Calculated properties

Crystal	Symmetry	Case	Functional	Remark	Lowest zone-center optical phonon frequency (negative if imaginary) [1/cm]
Sr6SnSiNF	F-43m	-	PET-MAD-S 1.6 (machine-learned potential)	-	-44.72
Ca2Ti2O5	P4/mmm	-	vdW-DF3-opt2	-	-120.1
Cs2CdSi	Cmcm	-	DFT-PBEsol	-	33.43
Ti8Ge	I4/mmm	-	PET-MAD-S 1.6 (machine-learned potential)	-	127.3
C10H2F4O2S	P-1	at 2 GPa	r2SCAN+D3(BJ)	-	63.10
Pt3CuNi4	Pmm2	-	DFT-PBEsol	-	48.78
Sr4ZnO5	I4/m	-	rigid-ion Morse (force field)	-	-183.6
WPt5	P4/mmm	-	MACE-MPA-0 (machine-learned potential)	-	44.35
Pd9Ni2Au	P4/mmm	-	PET-OMat-S (machine-learned potential)	-	62.25
Hf4N3	C2/m	-	DFT-PBEsol	-	122.4
AgAu3Sb	C2/c	-	DFT-PBEsol	-	38.80
MnFeF6	R-3	-	DFT-PBEsol	not the ground state	21.10
Bi2Sb2Se3	R-3m	-	PET-OMAD-S+D3(BJ) (machine-learned potential)	-	40.79
CaAuP	I-4m2	-	DFT-PBEsol	-	52.91
Ti3ZrBi2P2	P3m1	-	DFT-PBEsol	-	71.04
AsCl3	R-3	-	r2SCAN+D3(BJ)	-	38.68